Crystal, Symmetry, Method, Result
Li3 O4 Ta1, "I-43m, cubic", r2SCAN, ρ_calc 5.94 g/cc; energy above the convex hull of competing phases -25 meV atom⁻¹; E_coh 5.70 eV/atom
Nb8Si11As5, P4mm, r2SCAN, ρ_calc 6.20 g/cc; energy above the convex hull of competing phases 43 meV atom⁻¹; E_coh 5.44 eV/atom; total DOS at the Fermi energy 0.24 per eV per atom
CsAlO2, Fd-3m, r2SCAN, ρ_calc 4.75 g/cc; energy above the convex hull of competing phases -162 meV atom⁻¹; E_coh 5.26 eV/atom
Hf2GaAl, C2/m, r2SCAN, ρ_calc 10.00 g/cc; energy above the convex hull of competing phases 44 meV atom⁻¹; E_coh 5.28 eV/atom; total DOS at the Fermi energy 0.43 per eV per atom
MgCd3Te4, Amm2, r2SCAN+rVV10, ρ_calc 5.28 g/cc; energy above the convex hull of competing phases 2 meV atom⁻¹; E_coh 2.62 eV/atom
Li2BeO2, Ibam, r2SCAN, ρ_calc 2.35 g/cc; energy above the convex hull of competing phases 16 meV atom⁻¹; E_coh 4.90 eV/atom
B3 Co1 W1, "Cmcm, orthorhombic", r2SCAN, ρ_calc 10.98 g/cc; energy above the convex hull of competing phases 132 meV atom⁻¹; E_coh 6.46 eV/atom; total DOS at the Fermi energy 0.30 per eV per atom
I1 Mg8 Sb1 Te6, "Pmn2_1, orthorhombic", r2SCAN+rVV10, ρ_calc 3.70 g/cc; energy above the convex hull of competing phases 38 meV atom⁻¹; E_coh 3.04 eV/atom
O2 Pb1 Zr3, "P6_3/mmc, hexagonal", r2SCAN, ρ_calc 8.91 g/cc; energy above the convex hull of competing phases 345 meV atom⁻¹; E_coh 5.98 eV/atom; total DOS at the Fermi energy 0.59 per eV per atom
Hf2 In1 Pt2, "P4_2/mnm, tetragonal", r2SCAN, ρ_calc 15.02 g/cc; energy above the convex hull of competing phases -26 meV atom⁻¹; E_coh 6.33 eV/atom; total DOS at the Fermi energy 0.46 per eV per atom
Nb4 O10 Rb1, "P2_1/c, monoclinic", r2SCAN, ρ_calc 4.03 g/cc; energy above the convex hull of competing phases 38 meV atom⁻¹; E_coh 6.47 eV/atom; total DOS at the Fermi energy 0.16 per eV per atom
Hf1 Mo1 O4, "I4_1md, tetragonal", r2SCAN, ρ_calc 7.81 g/cc; energy above the convex hull of competing phases 108 meV atom⁻¹; E_coh 6.75 eV/atom; total DOS at the Fermi energy 0.19 per eV per atom